DFT results

Task: estimate the DFT (PBEsol) result for MnV(110) (Pm-3m, no. 221) (4.1 Å thick film) (remark: doubtful: it includes the strain energy of another functional's geometry).
Answer: surface energy σ 3.23 J/m2

Q: What does DFT (PBE) give for MnKP(100) (P4/nmm, no. 129) (7.6 Å thick film) (remark: not the ground state)?
A: The surface energy σ is 0.65 J/m2.

Task: estimate the SevenNet-l3i5 (machine-learned potential) result for Co3Ni3Sn4Te3S (Cm).
Answer: formation enthalpy -0.20 eV/atom

Task: estimate the DFT (PBE) result for a neutral aluminum-on-phosphorus antisite defect in ordered AlP0.5As0.5 (R-3m, no. 166) (52 atoms/cell).
Answer: mean density of states in a window of roughly ±0.4 eV centred on EF 0.298 states/eV per atom

Task: estimate the r2SCAN meta-GGA result for Cr2W2PN3 (P3m1, no. 156) (remark: doubtful: it includes the strain energy of another functional's geometry).
Answer: formation enthalpy -0.25 eV/atom

Q: What does DFT-LDA give for the (100) surface of Mg2CdHg2S5 (I-4m2) (6.1 Å film)?
A: The avg. NN distance rNN is 2.427 angstrom and the shortest interatomic distance is 2.357 angstrom.

Task: estimate the HSEsol result for GeSb2Se4 (R3m, no. 160).
Answer: calculated energy band gap 0.38 eV

Q: What does PET-MAD-S 1.6 (machine-learned potential) give for a neutral Ta vacancy in ZrTa3C4 (Pm-3m) (32-atom cell, from the pure elements)?
A: The formation energy E_f is 4.96 eV.

Q: What does HSE06@PBE give for AlGaO3(0001) (R-3, no. 148) (13.4 Å thick film)?
A: The electron affinity (EA) is 2.60 eV.

Q: What does DFT (PBEsol) give for BeNaAs(11-20) (P63/mmc, no. 194) (7.6 Å thick film)?
A: The surface energy σ is 0.93 J/m2.

Task: estimate the DFT (PBEsol) result for a neutral titanium vacancy in In3Cu3VTi (P4mm, no. 99) (32 atoms/cell) (remark: doubtful).
Answer: mean density of states in a window of roughly ±0.4 eV centred on EF 0.647 states/eV per atom, near-EF spin polarization 6.85 %, net magnetic moment of the simulation cell (spin only) 1.164 μ_B and maximum local spin moment 1.702 μ_B

Q: What does HSE06@PBE give for SnSiO4 (Cmmm)?
A: The calculated direct gap Eg,dir is 3.661 eV.